Simulation summary

MoO2Br2* + BH2* → MoO2Br* + BH2Br* on Mo(321) / optB88-vdW//rev-vdW-DF2 (remark: this method puts whole depositions too far uphill) / reaction energy with each species adsorbed separately 0.88 eV
cleavage of the Si–O bond by aqueous HF2⁻ in the Si(OSiH3)2F-OSiH3 cluster model of SiO2, explicit solvation by 3 further H2O, 1 mol/L etchant, second pathway other than the lowest identified, proceeding associatively / ωB97M-V/SMD//B3LYP-D4 (remark: this method missed its lab check) / Gibbs free energy barrier at 25 °C (largest rise from the reactants or any preceding minimum) 48.5 kJ/mol
amorphous HfO2 with 6.7 OH per nm², reaction O-H* + Ru(EtCp)2 → O-Ru(EtCp)* + EtCpH (Ru(EtCp)2 = bis(ethylcyclopentadienyl)ruthenium) at a full inhibitor layer of (dimethylamino)trimethylsilane (bound by SiMe3(NMe2) + H* → SiC3H9* + C2H7N; 2.5 per nm²), less one molecule per cell,, 1.19 nm² cell, gas at 10 Pa / transition-state theory on optB88-vdW//r2SCAN+rVV10 (remark: not checked against measurements; from a constrained structure, not a true saddle; one patch of a glass that a learned potential made; with estimated vibrations) / log10 of the net rate per site in s⁻¹ at 150 °C, for this reaction in the absence of competing ones -15.0 / log10 of the net rate per site in s⁻¹ at 250 °C, for this reaction in the absence of competing ones -12.1 / log10 of the net rate per site in s⁻¹ at 350 °C, for this reaction in the absence of competing ones -10.5
gaseous Sc(NH2)2⁻, singlet, anion of: diamidoscandium / ωB97X-D3(BJ) / Hirshfeld partial charge on scandium -0.29 e / Hirshfeld charge per amido ligand -0.35 e
reaction MoO2F(g) → MoOF(g) + O(g) / CCSD(T)//ωB97X-D3(BJ) (remark: not checked against measurements; some of this molecule's thresholds have a large triples correction) / bond dissociation energy at 0 K 6.33 eV
free pair of neutral yttrium and cesium atoms, state: lowest found, energy reference: free atoms / scalar-relativistic Hartree-Fock (remark: not checked against measurements) / interatomic potential at 0.35 Å 8328.1 eV / interatomic potential at 0.4 Å 5713.2 eV / interatomic potential at 0.45 Å 4100.6 eV / interatomic potential at 0.5 Å 3054.6 eV / interatomic potential at 0.6 Å 1778.0 eV / interatomic potential at 0.7 Å 1051.6 eV
GaMe3 adsorbed on a free monolayer of MoS2, coverage 0.72 per nm², intact / RPA+rSE@PBEsol//r2SCAN+rVV10 (remark: not checked against measurements) / energy of adsorption, negative when adsorption is favorable -0.50 eV
amorphous Ta2O5 with 4.7 OH/nm², reaction SiMe2(NMe2)2 → SiC6H18N2(H)* (in which the surface's O-H bond parts, with what it took from the surface in brackets; SiMe2(NMe2)2 = bis(dimethylamino)dimethylsilane), surface cell area 1.27 nm² / optB88-vdW//r2SCAN+rVV10 (remark: not checked against measurements; one patch of a glass that a learned potential made; the slab has a lower form) / energy change of reaction from isolated reactants to adsorbed products -1.78 eV
one Bi atom dissolved in the fluorosilicate dielectric (SiOF) with 7% F, q = +2, average of the lowest-energy sites of the cells / DFT (r2SCAN) (remark: this method missed its lab check; the glass is a bond-switching model) / shortest interatomic distance from Bi 2.42 angstrom
CH4 adsorbed on Si-terminated t-WSi2(112) / detailed balance with unit sticking on optB88-vdW//rev-vdW-DF2 (remark: the same calculation in rev-vdW-DF2 missed its lab check on binding energies) / base-10 logarithm of the desorption rate constant in s⁻¹ at 200 °C 10.8 / base-10 logarithm of the desorption rate constant in s⁻¹ at 300 °C 10.9 / base-10 logarithm of the desorption rate constant in s⁻¹ at 400 °C 11.0
the gas-phase reaction Al(Me-amd)I2 → Al(Me-amd)I + I, Me-amd: N,N'-dimethylacetamidinate / RPBE//PBE0-D3(BJ) (remark: not checked against measurements) / molar reaction enthalpy at 298 K 313.2 kJ/mol
gaseous iPr, name: isopropyl radical / PBE0-D3(BJ)//ωB97X-D3(BJ) / IE_ad 7.37 eV
SiGe (F-43m) with N on 3.12% of the Ge sites (7.3×10²⁰ cm⁻³), ordered alloy, periodic array of neutral dopants, at the undoped r2SCAN lattice, site symmetry 3m, no spin-orbit coupling / TASK on r2SCAN geometries (remark: not checked against measurements) / VBM energy of the doped crystal relative to the pristine VBM, after alignment at the host cores -0.057 eV / Bloch spectral weight of the VB edge 88 % / N share of the VB edge 1.5 % / minority-spin VBM minus majority-spin VBM -0.022 eV
amorphous SiO2 with 4.1 OH/nm², tris(dimethylamino)silane adsorbed, surface cell area 1.45 nm² / transition-state theory on rev-vdW-DF2//r2SCAN+rVV10 (remark: not checked against measurements; one patch of a glass that a learned potential made; the slab has a lower form) / Arrhenius activation energy for molecular desorption (250 °C) 1.09 eV / log10(k_des/s⁻¹) for molecular desorption at 150 °C 6.8 / log10(k_des/s⁻¹) for molecular desorption at 250 °C 9.3 / log10(k_des/s⁻¹) for molecular desorption at 350 °C 11.0 / log10(k_des/s⁻¹) for molecular desorption at 450 °C 12.2
rocksalt magnesium monoxide, P_Mg, defect charge +1, carrier-phonon scattering not included / r2SCAN + T-matrix and Boltzmann transport (remark: this method missed its lab check on dopants that give free carriers; the defect's scattering is probably a little low) / lattice contribution to the thermal conductivity at room temperature with 1 × 10¹⁷ defects per cm³ 53.8 W m⁻¹ K⁻¹ / phononic thermal conductivity at room temperature with 1 × 10¹⁸ defects per cubic centimeter 53.5 W m⁻¹ K⁻¹ / κ_ph (T = 300 K, n_def = 1 × 10¹⁹ cm⁻³) 51.5 W m⁻¹ K⁻¹ / κ_ph (T = 300 K, N_def = 1 × 10²⁰ cm⁻³) 39.7 W m⁻¹ K⁻¹ / lattice part of the thermal conductivity at room temperature with 1 × 10²¹ defects per cm³ 20.6 W m⁻¹ K⁻¹
AlN(10-10), with one NH2 on each top Al and one H on each top N, band of the symmetric N-H stretch of weakly hydrogen-bonded NH2 bonded to Al (6 modes per cell) at the reacting site before the step N-H* + HfCl4 → N-HfCl3* + HCl, 0.9 nm² cell / DFT (PBEsol) (remark: not checked against measurements; rough, from few k-points) / infrared intensity per cell, sum of the two in-plane polarizations 1200 km/mol
CHI2⁺ formation from gas-phase CH2I2 (e⁻ + CH2I2 → CHI2⁺ + H + 2e⁻) / r2SCAN-D4//ωB97X-D3(BJ) / thermochemical onset at 0 K 11.66 eV
one Br atom replacing one Al atom 2.8 Å under the Al-terminated (100) face of RuAl / rev-vdW-DF2 (remark: this method missed its lab check on pure metals) / Br_Al defect formation energy with chemical potentials fixed by gas-phase HBr minus ½ H2 for Br and the elemental solid for Al 4.37 eV / ΔE_seg (this site minus the equivalent site at 5.8 Å depth) 0.05 eV
β-Si3N4(0001) with 6.0 × 10¹⁴ cm⁻² OH and 6.0 × 10¹⁴ cm⁻² NH, reaction O-[C3H9Si]* + MoCl5 → O-MoCl4* + [C3H9Si]Cl at a full inhibitor layer of (dimethylamino)trimethylsilane (bound by SiMe3(NMe2) + H* → SiC3H9* + C2H7N; 2.0 per nm²), less one molecule per cell,, surface cell area 1.50 nm² / r2SCAN+rVV10 (remark: not checked against measurements; the slab has a lower form) / energy change of reaction from isolated reactants to adsorbed products -0.34 eV / reaction energy from the separated reactants to the separated products 0.07 eV
gas-phase reaction SnF4 + H2O → SnF3(OH) + HF / transition-state theory on ωB97M(2)//PBE0-D3(BJ) (remark: not checked against measurements; the saddle lies below the separated products; the reactants first form a complex; the barrier from the reactants' complex may be much higher) / log10 of the pseudo-first-order rate constant in s⁻¹ at 100 Pa of co-reactant and 200 °C 3.0 / log10 of the pseudo-first-order rate constant in s⁻¹ at 100 Pa of co-reactant and 300 °C 3.0 / log10 of the pseudo-first-order rate constant in s⁻¹ at 100 Pa of co-reactant and 400 °C 3.1
a-InGaZnO (In:Ga:Zn = 3:1:2), O atom (bonded to 1 In and 2 Zn; 3.54 Å from the defect) at an O vacancy (charge +2; the missing O was bonded to 1 In, 1 Ga and 2 Zn; nearest metals Zn at 2.6 Å, Zn at 2.9 Å, Ga at 3.1 Å, In at 3.1 Å and In at 3.4 Å) / LAK on r2SCAN geometries (remark: such values missed their lab check; a learned potential made the glass; includes a lasting rearrangement of the glass) / ¹⁷O quadrupole coupling constant (C_Q) 3.19 MHz
fourth transition state in the aqueous cleavage of the Si-O bond of SiF3-OSiH3 (a cluster model of SiO2) by water (helped by NH4⁺), 3 further explicit waters, etchant at 1 mol/L, associative path; at this point: Si-O breaks / ωB97M-V/SMD//B3LYP-D4 / Wiberg bond index of the Si–O bond to the leaving group 0.14 / net atomic charge of the silicon centre from intrinsic atomic orbitals 2.08 e / partial charge on the leaving oxygen from intrinsic atomic orbital analysis -0.89 e
gaseous Hf(NEtMe)2, name: bis(ethylmethylamido)hafnium / ωB97X-D3(BJ) / Hirshfeld partial charge on hafnium 0.31 e / Hirshfeld charge on each ethylmethylamido ligand -0.16 e
rock salt ZnO, relaxed lattice, no epitaxial constraint / r2SCAN+rVV10 / Zn effective coordination number 6.0 / mean Zn bond length 2.127 angstrom / O effective coordination number 6.0 / mean O bond length 2.127 angstrom
reactant complex of the gas-phase oxidative addition Mo(CH2CHCH2)Cp(CO) + SiH4 → MoH(CH2CHCH2)(SiH3)Cp(CO), S = 0 / PW6B95-D3(BJ)//ωB97X-D3(BJ) (remark: not checked against measurements) / enthalpy relative to the separated reactants at 298 K -7.3 kJ/mol
HfO2 in the tetragonal P42/nmc phase with 6.25% titanium substitution on the cation sublattice, relaxed lattice parameters and positions (zero stress), one Hf30Ti2O64 SQS, no configurational averaging / r2SCAN+rVV10 (remark: this method missed its lab check) / energy above the polar orthorhombic phase (Pca2_1) 62.0 meV per formula unit
a-InGaZnO4 at a low density of 5.24 g/cm³, O atom (bonded to 2 Ga and 1 Zn; 3.56 Å from the defect) at an O vacancy (charge +2; the missing O was bonded to 2 In, 1 Ga and 1 Zn; nearest metals Zn at 1.9 Å, Ga at 2.0 Å, In at 2.3 Å, In at 3.1 Å and In at 3.6 Å) / LAK on r2SCAN geometries (remark: such values missed their lab check; a learned potential made the glass; includes a lasting rearrangement of the glass) / ¹⁷O quadrupole coupling constant (C_Q) 4.83 MHz
Si2Cl6 adsorbed on bare NiAl(110), coverage 1.08 per nm², reacted: split into Si2Cl5 (on Ni) and Cl (on Al and Ni), 1 Si-Cl bond opened / rev-vdW-DF2 (remark: the same calculation in r2SCAN+rVV10 missed its lab check; other products may be lower) / energy change on reactive adsorption of the gas-phase molecule (negative if exothermic) -1.69 eV
Pt7Cu in Fm-3m, No. 225, (001)-oriented single crystal, current direction [110], completely diffuse boundary scattering at the surfaces / r2SCAN + a Boltzmann size-effect model (remark: not checked against measurements; its bulk resistivity comes from a calculation that missed its lab check) / resistivity of a 5 nm wide square wire at 295 K 17.7 μΩ-cm / resistivity of a 10 nm wide square wire at 295 K 14.1 μΩ-cm / resistivity of a 20 nm wide square wire at 295 K 12.0 μΩ-cm
rhodium (100) surface, bare before adsorption, with 0.9 × 10¹⁴ O atoms/cm² adsorbed, removal of one surface atom as Rh(g), 1.15 nm² supercell / rev-vdW-DF2//r2SCAN+rVV10 (remark: not checked against measurements; an upper bound) / E_rem, lowest value among the sites found, any ligands sourced from the surface 6.55 eV
breaking of the Al-O bond in a cluster model of Al2O3, Al(OH)2(H2O)-OAl(OH)2(H2O), on reaction with H3PO4 in the aqueous phase, 3 additional explicit H₂O, etchant at 1 mol L⁻¹, path starting with binding of the new group at the metal center / ωB97M-V/C-PCM//B3LYP-D4 (remark: this method missed its lab check; the change with temperature is unreliable; the metal has fewer neighbors than in many solids, so may react far more easily than its film; the metal may hold too few waters; ωB97M-V's barriers on metals are below measured ones; forms with a further bridge, which can be much lower, were left out) / log10 of the Eyring rate constant per bond (s⁻¹) at 80 °C and 1 M etchant 3.0 / log10 of the Eyring rate constant per bond (s⁻¹) at 160 °C and 1 M etchant 4.8
reactant-side complex (gas-phase insertion, ScBr3 + SiCl2 → Sc(SiBrCl2)Br2), S = 0 / ωB97X-D3(BJ) / molar entropy at 298 K and 1 bar referenced to the isolated reactants -160.7 J/(mol K) / Sc–Cl distance for the extra bond between the two reactants 2.43 angstrom / Sc-Cl MBO (additional reactant–reactant bond) 0.61 / Hirshfeld group charge Q of the atoms originating from the first reactant -0.06 e